Computed values

Task: estimate the SOGGA result for a neutral Zn vacancy in RhZnScO4 (Imma) (pure-element reservoirs, 28-atom supercell) (remark: doubtful: it includes the strain energy of another functional's geometry).
Answer: formation enthalpy 3.35 eV

Q: What does WC give for Mo2C (Pbcn)?
A: The DOS within ~0.4 eV of E_F is 0.579 states/eV per atom.

Task: estimate the r²SCAN result for the Mo2WV2(10-11) surface (R-3m) (thickness t = 10.8 Å).
Answer: vacuum work function 3.57 eV

Q: What does rev-vdW-DF2 give for a Se atom occupying a S lattice site in BiLa2S (R-3m) (dopant: Se, 14.3%)?
A: The DOS within ~0.4 eV of E_F is 0.424 states/eV per atom.

Task: estimate the GGA-PBEsol result for InCuPd2 (P3m1).
Answer: volume 15.5 Å3/atom

Q: What does r²SCAN give for an As atom occupying a N lattice site (4-fold site) in Ta4N5 (I4/m) (1 of 20 replaced)?
A: The substitution energy is 4.85 eV.

Task: estimate the DFT-LDA result for a Cd atom occupying an In lattice site (site 1 of 2) in Ga2In2SeTe3 (P3m1) (1 of 8 replaced) (remark: doubtful: it includes the strain energy of another functional's geometry).
Answer: substitution energy 0.54 eV

Q: What does r²SCAN give for a Ge atom occupying a Pb lattice site in pyrite-type PbO2 (Pa-3) (dopant: Ge, 12.5%)?
A: The calculated energy gap between occupied and unoccupied states is 0.067 eV.

Task: estimate the rev-vdW-DF2 result for GaIr2Ca2Si (P4mm).
Answer: DOS within ~0.4 eV of E_F 0.402 states/eV per atom

Task: estimate the r²SCAN result for a neutral H interstitial in RbLiSnF6 (P312) (27-atom cell, from the pure elements).
Answer: formation enthalpy 1.70 eV

Task: estimate the DFT-LDA result for HfZr2Pt2NiAl3 (Amm2).
Answer: calculated bandgap energy 0.00 eV

Task: estimate the HSE result for the TlAg2AsS4(100) surface (I222) (thickness t = 10.0 Å).
Answer: calculated lowest direct band-gap energy E_dir 2.467 eV